HSE06 gives ZnBaF4 in Cmc21, orthorhombic a bulk modulus in HSE06 of 60.8 GPa, a shear modulus in HSE06 of 26 GPa and a Young's modulus in HSE06 of 67 GPa.